Computed values

H_i near the a-HfO2/a-InGa3Zn2O8 interface (host a-InGa3Zn2O8, depth from interface 1: 1.4 Å, bonded neighbors: 1 O at q = +1, 1 In and 1 Zn at q = -1) was studied in TASK (remark: one site in one model; a metastable level in HSE06; the glass itself may hold the carrier; includes a wider rearrangement of the stack; the same calculation in HSE06 missed its lab check), where its ε(0/-1) − E_VBM, a-InGa3Zn2O8 equals 0.41 eV. Within r²SCAN, defect complex of an oxygen vacancy and an added nitrogen atom near the a-Al2O3/a-InGa3Zn2O8 heterointerface (in the amorphous InGa3Zn2O8, 2.6 Å away from interface 1) (remark: one site in one model; the glass itself may hold the carrier; the same calculation in HSE06 missed its lab check) is found to have an ε(+1/-1) − E_VBM, a-InGa3Zn2O8 of 1.41 eV.